We ran hybrid DFT (HSE06) on V_O near the a-Al2O3/a-SiO2 interface (layer: amorphous SiO2, distance from interface 2: 3.0 Å, bonded atoms: 2 Si) (remark: one site in one model; a metastable level; not converged with the cell's size; this method missed its lab check) and found that its (+2/+1) charge transition level above the a-Al2O3 VBM is 2.37 eV, its E_c − E(+2/+1), amorphous Al2O3 is 3.06 eV, its (+2/+1) charge transition level above the a-SiO2 VBM is 2.86 eV and its E_c − E(+2/+1), amorphous SiO2 is 4.61 eV.